Computed values

Calculations on a neutral Al monovacancy (next to 4 As) in AlInSbAs (space group P3m1, No. 156) (cell size N<sub>atoms</sub> = 36) with DFT-PBEsol (remark: doubtful: the moment doesn't fit the electron count, so bands are partly filled on this k-mesh) yield a net spin magnetisation per cell of 1.881 Bohr magnetons and a maximum spin magnetic moment on a single atom of 0.176 Bohr magnetons.
Calculations on a Hg dopant on a Ga site in GaP (space group P3m1, No. 156) (1/18 substitution) with DFT-r2SCAN (remark: doubtful) yield a net spin magnetisation per cell of 0.000 Bohr magnetons and a maximum spin magnetic moment on a single atom of 0.000 Bohr magnetons.
Calculations on a neutral Pb monovacancy in PbLi<sub>2</sub>GeS<sub>4</sub> (space group I-42m, No. 121) (cell size N<sub>atoms</sub> = 32) with DFT-PBEsol (remark: doubtful: the moment doesn't fit the electron count, so bands are partly filled on this k-mesh) yield a net spin magnetisation per cell of 0.728 Bohr magnetons and a maximum spin magnetic moment on a single atom of 0.037 Bohr magnetons.
Calculations on a neutral K monovacancy in antifluorite K<sub>2</sub>Te (cell size N<sub>atoms</sub> = 24) with DFT-PBE yield a net spin magnetisation per cell of 1 Bohr magnetons and a maximum spin magnetic moment on a single atom of 0.102 Bohr magnetons.
With PBE+D3(BJ), we obtain for a Sn dopant on a Ga site (next to 1 Ga and 3 S) in Ga<sub>3</sub>InSe<sub>3</sub>S (space group P3m1, No. 156) (1/12 substitution) (remark: doubtful) a net spin magnetisation per cell of 0.106 Bohr magnetons and a maximum spin magnetic moment on a single atom of 0.015 Bohr magnetons.
Calculations on a neutral Sb monovacancy (next to 6 Te) in GeSb<sub>2</sub>S<sub>2</sub>Te<sub>2</sub> (space group R3m, No. 160) (cell size N<sub>atoms</sub> = 28) with rVV10 (remark: doubtful) yield a net spin magnetisation per cell of 0.300 Bohr magnetons and a maximum spin magnetic moment on a single atom of 0.040 Bohr magnetons.
Calculations on a Sb dopant on a Se site (site 1 of 3) in Mg<sub>4</sub>SSe<sub>3</sub> (space group R3m, No. 160) (1/12 substitution) with PW91 (remark: doubtful: the moment doesn't fit the electron count, so bands are partly filled on this k-mesh) yield a net spin magnetisation per cell of 0.778 Bohr magnetons and a maximum spin magnetic moment on a single atom of 0.443 Bohr magnetons.
With mBJ, we obtain for a neutral Si monovacancy (site 1 of 2) in Ge<sub>3</sub>Si<sub>3</sub>N<sub>8</sub> (space group C2, No. 5) (cell size N<sub>atoms</sub> = 28) a net spin magnetisation per cell of 4 Bohr magnetons and a maximum spin magnetic moment on a single atom of 0.590 Bohr magnetons.
Calculations on Ge substituting for In (4-fold site) in Zn3In2Te6 (space group P3m1) (1 in 6) with DFT-r2SCAN (remark: doubtful: the moment doesn't fit the electron count, so bands are partly filled on this k-mesh) yield a net spin magnetisation per cell of 0.556 Bohr magnetons and a maximum spin magnetic moment on a single atom of 0.049 Bohr magnetons.
Calculations on a Zn dopant on an Al site in beta-GaAlO<sub>3</sub> (space group C2/m, No. 12) (16.7% Zn doping) with DFT-PBE yield a net spin magnetisation per cell of 1 Bohr magnetons and a maximum spin magnetic moment on a single atom of 0.166 Bohr magnetons.
With DFT-PBEsol, we obtain for a neutral Cs monovacancy in Cs<sub>2</sub>FCl (space group R-3m, No. 166) (biaxially strained by -1.2% in the (0001) plane (ordered-cell indices), supercell of 28 atoms) a net spin magnetisation per cell of 1 Bohr magnetons and a maximum spin magnetic moment on a single atom of 0.121 Bohr magnetons.
With DFT-PBE, we obtain for an Al dopant on a Zn site in ZnMgSiO<sub>4</sub> (space group I2<sub>1</sub>2<sub>1</sub>2<sub>1</sub>, No. 24) (1/4 substitution) (remark: doubtful) a net spin magnetisation per cell of 0.326 Bohr magnetons and a maximum spin magnetic moment on a single atom of 0.049 Bohr magnetons.
Calculations on a Zn dopant on a B site in cristobalite-like BPO<sub>4</sub> (20% Zn doping) with revPBE yield a net spin magnetisation per cell of 0.999 Bohr magnetons and a maximum spin magnetic moment on a single atom of 0.102 Bohr magnetons.
Calculations on Se incorporated on the Br sublattice (5-fold site) in tetragonal AuCsBr3 perovskite (space group No. 139) (1 out of 18) with DFT-r2SCAN yield a net spin magnetisation per cell of 1 Bohr magnetons and a maximum spin magnetic moment on a single atom of 0.397 Bohr magnetons.
With DFT-PBEsol, we obtain for Cr substituting for Cd in CdO (space group Fm-3m) (12.5% Cr) (remark: doubtful: the moment doesn't fit the electron count, so bands are partly filled on this k-mesh) a net spin magnetisation per cell of 3.568 Bohr magnetons and a maximum spin magnetic moment on a single atom of 2.870 Bohr magnetons.
With DFT-PBEsol, we obtain for a neutral O monovacancy (site 1 of 2) in LiNa<sub>2</sub>N<sub>3</sub>O<sub>6</sub> (space group Cm, No. 8) (cell size N<sub>atoms</sub> = 24) a net spin magnetisation per cell of 2 Bohr magnetons.